Computed values

1. CeIrGa3 (I4mm): PBEsol volume 18.6 Å³/atom